Computed values

Compound, Case, Functional, Remark, Areal density of contacts from the film's O to the electrode's Pt [per nm²], Shortest length of contacts from the film's O to the electrode's Pt [Å], Mean length of contacts from the film's O to the electrode's Pt [Å], Areal density of contacts from the film's Ca to the electrode's Pt [per nm²], Shortest length of contacts from the film's Ca to the electrode's Pt [Å], Mean length of contacts from the film's Ca to the electrode's Pt [Å]
"short-circuited Pt/BaTiO3/Pt heterostructure (tetragonal P4mm film, all layers (001)-oriented)", "17 cation planes thick, ending in BaO, fcc Pt strained to fit the film, abrupt single-domain model, with Ca in place of all the outermost cations at its top interface, polarized away from the top interface, reached by spontaneous reversal from the opposite polarity, at the interface that the polarization points away from", r2SCAN+rVV10, not checked against measurements, 6.4, 2.01, 2.01, 6.4, 2.81, 2.81